First-principles data

Mg2Co3 (space group C2/m) by r²SCAN → formation energy 0.04 eV per atom